Computed values

formula & space group & case & functional & remark & result \\
\hline
penetration of atomic nitrogen into the aluminum-terminated (110) surface of Al$_3$Ti & - & N areal density 1.4 nm⁻², from the energetically preferred site in the top 2.15 Å to that 2.15–5 Å below the surface & rev-vdW-DF2 & not checked against measurements & E$_a$ (overall, without ZPE) 1.57 eV; shift in activation energy due to zero-point vibrations -0.01 eV; attempt frequency at 300 °C 5.2e+12 s⁻¹ \\
Ga substituting for Hf near the a-HfO$_2$/a-InGa$_3$Zn$_2$O$_8$ interface & - & distance to interface 1 = 6.1 Å, in a-HfO$_2$, O coordination number 7 & HISS & one site in one model; a metastable level in HSE06; the same calculation in HSE06 missed its lab check & E(0/-1) − E$_V$, with E$_V$ of amorphous InGa$_3$Zn$_2$O$_8$ 2.08 eV \\
hydroxylated hexagonal La2O3(0001), with 10.0 OH per nm² & - & surface O atom (bonded to 2 La, and to W of the adsorbate; 0.2 Å above the adsorbate-free surface's top heavy atom) beside the adsorbed product of the step O-H* + WF6 → O-WF5* + HF, coverage 0.83 per nm² & PBEsol ΔSCF on r2SCAN+rVV10 geometries & its lab check passed, but had no case like this; one of several forms of this termination; the surface is metastable, as it has a lower form; the product may have lower forms; a little less sure, as it converged slowly & binding energy E$_b$ of the oxygen 1s level with respect to the vacuum level of the surface without adsorbates (calibrated to one measured line) 534.02 eV \\
Ru(acac)2(CO)2 adsorbed on Ru(10-15) precovered with 5.9 NH per nm² & - & 1.69 nm² cell, acac: acetylacetonate & RPBE//rev-vdW-DF2 & the same calculation in rev-vdW-DF2 missed its lab check on clean surfaces; an adsorbed state may be short-lived; the search may have missed a lower arrangement of the layer & adsorption energy penalty vs. the clean surface (positive = weaker binding) 0.81 eV \\
Ta–N bond cleavage in TaO(OH)$_2$-NHTaO(OH)$_2$ (a cluster model of an oxidized tantalum nitride surface) by HF in aqueous solution & - & plus 3 explicit H2O, etchant conc. 1 M, route beginning with attachment of the incoming group to the metal & r2SCAN-D4/SMD//B3LYP-D4 & this method missed its lab check; the change with temperature is unreliable; the metal has fewer neighbors than in many solids, so may react far more easily than its film; the metal may hold too few waters; ωB97M-V's barriers on metals are below measured ones; forms with a further bridge, which can be much lower, were left out & log10 of the per-bond transition state theory rate in s⁻¹ at 80 °C in 1 M etchant 5.8 \\
MgAl2O4 spinel & Fd-3m & Nb on Al's site & HSE06 hybrid DFT & - & most positive thermodynamically stable charge state 2 e; q$_{min}$ (lowest stable charge state) -1 e \\
amorphous GaZnO_x (Ga/Zn = 1/5) & - & O atom (of a hydroxyl; neighbours Zn at 1.97 Å (which has 4 O), Zn at 1.98 Å (4 O), Zn at 2.46 Å (5 O); H at 0.971 Å; 0.97 Å from the defect) at interstitial H (charge +1; as a hydroxyl; nearest metals Zn at 2.3 Å, Zn at 2.3 Å, Zn at 2.5 Å, Zn at 2.6 Å and Zn at 2.6 Å) & r2SCAN meta-GGA & not checked against measurements; a learned potential made the glass; without the cell's charged background, about 0.2 eV higher per unit of positive charge; with the core hole its sign may differ & initial-state O 1s core-level binding energy shift relative to the O average in the defect-free film 0.47 eV; initial-state O 1s core-level binding energy shift relative to the same atom in the defect-free structure 1.04 eV \\
surface-fluorinated bixbyite In$_2$O$_3$(111) (F coverage: 3.4 atoms/nm²) & - & reaction In(NH2)2* + F* + NH3(g) → In(NH2)3* + HF(g) at a top In atom (originally bonded to 3 O and 3 F), 1.78 nm^2 surface supercell & RPBE//r2SCAN+rVV10 & not checked against measurements & reaction energy for uptake of the ligand 0.95 eV \\
initially bare GaN(10$\bar{1}$0) after substitution of 4.1 N per nm², each by 3 Br & - & reaction N(surface) + 3/2 Br2(g) → 3 Br(surface) + 1/2 N2(g), 0.99 nm^2 surface supercell & rev-vdW-DF2//r2SCAN+rVV10 & not checked against measurements; a rebuilt layer, which a real surface needn't reach & mean energy of reaction for building up this coverage from zero -3.78 eV \\
α-cristobalite SiO$_2$ (101) slab, OCH$_3$ coverage 4.9 nm⁻² & - & etch step (*O)3Si(OCH3) + H2O(g) → (*O)3Si(OH) + CH3OH(g) (H2O replacing OCH3), supercell cross-section 1.63 nm² & transition-state theory on rev-vdW-DF2//r2SCAN+rVV10 & r2SCAN+rVV10 missed its lab check on barriers & log10 of the rate of passage through the TS in s⁻¹ per free site from the gas-phase reactant at 1 Torr and 25 °C -15.5; log10 of the rate of passage through the TS in s⁻¹ per free site from the gas-phase reactant at 1 Torr and 250 °C -8.2; log10 of the rate of passage through the TS in s⁻¹ per free site from the gas-phase reactant at 1 Torr and 600 °C -4.1; common logarithm of the rate coefficient in s⁻¹ for crossing the barrier from the adsorbed state at 25 °C -12.2; common logarithm of the rate coefficient in s⁻¹ for crossing the barrier from the adsorbed state at 250 °C -2.3; common logarithm of the rate coefficient in s⁻¹ for crossing the barrier from the adsorbed state at 600 °C 2.9 \\
Ge(100)-(2×1), with one H on each dimer atom & - & etch step (*Ge)2(*GeH)GeF + H2O(g) → (*Ge)2GeF(OH) + *GeH2 (H2O breaking the Ge-Ge dimer bond), 1.28 nm² cell & r2SCAN+rVV10 & not checked against measurements & E$_{ads}$ = E(surface + reactant) − E(surface) − E(reactant) -0.46 eV \\
amorphous In-Ga-Zn-O (In:Ga:Zn = 2:3:1) & - & In atom (with a share of the trapped electrons; neighbours O at 2.14, 2.17 and 2.30 Å; nearest metal Zn at 2.74 Å; 1.99 Å from the defect) at an O vacancy with one H 3.0 Å away (charge -1; as H on metal; the missing O was bonded to 2 Ga and 1 Zn; the metals nearest to the vacant site are Zn at 1.8 Å, In at 2.0 Å, In at 2.5 Å, Ga at 3.3 Å and Ga at 3.5 Å) & HSE06 on r2SCAN geometries & such values missed their lab check, which had only other elements; a learned potential made the glass; metals trap two of the electrons, and in HSE06 such forms are almost never as stable as charge +1; includes a lasting rearrangement of the glass & indium-115 quadrupolar coupling C_Q -392 MHz; quadrupolar asymmetry parameter η$_Q$ 0.80 \\
single added Mo atom in borophosphosilicate glass of composition B:P:Si = 3:2:14 & - & defect charge +1, ensemble average over cells & r2SCAN meta-GGA & not checked against measurements; the glass is a bond-switching model; an electronic state is unsure & activation barrier for moving 10 Å from the ground-state site 2.33 eV \\
reaction Ir(C2H4)2(acac)* → Ir(CH3C(O)CC(CH3)O)(C2H4)2* + H* on Ir(211) precovered with 7.7 O per nm² & - & 1.82 nm² cell, acac: acetylacetonate & harmonic transition-state theory on RPBE//rev-vdW-DF2 & may be too fast, as any rise to the separated fragments isn't counted & log10 of the reactive sticking coefficient at 300 °C, neglecting site blocking by the layer -28.8 \\
intact Si–O bond near the amorphous HfO$_2$/amorphous SiO$_2$ interface & - & 1.3 Å into the amorphous SiO2 from interface 1, total charge 0, reaction: among the atoms of Si-O + NH3, a step that breaks Hf-O, Hf-O, Si-O, Si-N and N-H and forms Si-N and O-H & RPBE & one path at one site in one model; may include a change elsewhere in the stack; not checked against measurements & energy of the initial state with respect to the neutral site plus free NH$_3$ 0.96 eV; final-state energy on the reaction path, measured from the unreacted neutral site and isolated NH$_3$ 1.38 eV \\
clean Mo(110) & - & band of the antisymmetric deformation of CH3 bonded to three Mo (mixed with the umbrella of CH3 bonded to three Mo; the lower in wavenumber of 2 such; one mode per cell) at the reacting site before the step Me* → CH2* + H* (earlier: Me is adsorbed alone), supercell cross-section 1.1 nm² & DFT (PBEsol) & not checked against measurements & infrared intensity I$_⊥$ (per cell, field perpendicular to the surface plane) 20 km/mol \\